First-principles data

## monoclinic Sn3SiGe3C3 (Cm)
DFT-r2SCAN results
remark: doubtful: the cell and its end members may not have kept one structure
energy of mixing from Sn3Si4C3 and Sn3Ge4C3 in the Cm structure: 51.70 meV/atom